## Cu4MnSc5 (P4/mmm, tetragonal)
r2SCAN results
remark: doubtful
mean atomic volume: 17 Å^3/atom

## Mn2S6Ta (C2/m, monoclinic), freestanding sheet, 2 layers thick
r2SCAN results
work function Φ: 5.3 eV

## ScCuSnS3 (P21/m), Zn substituting for Cu, 1 in 6
r2SCAN+SOC results
remark: doubtful: it includes the strain energy of another functional's geometry
energy of substitution: 0.4 eV

## CsH2Rb (P4/mmm, tetragonal)
LDA results
theoretical largest energy gap near the Fermi level: 2.087 eV
theoretical energy separation between the highest filled and lowest empty states: 2.087 eV

## AgCl (R3m), (11-20) surface, 6.3 Å film
HSE12 results
IP: 7.7 eV
lab value: AgCl (Fm-3m): ionisation energy 6 eV (photoemission threshold)

## BaH4Ti (R-3m, rhombohedral)
PET-OMat-S (machine-learned potential) results
mean atomic volume: 12 Å^3/atom

## MgAgCl3 (R-3), (11-20) surface, 6.5 Å film
HISS results
electron affinity χ: 3.2 eV

## Al3As5In4P2 (P1, triclinic), S at the As position (SAs) (site 2 of 5), 1 in every 10 substituted
HSE06 results
theoretical largest energy gap near the Fermi level: 1.280 eV
theoretical energy separation between the highest filled and lowest empty states: 0.000 eV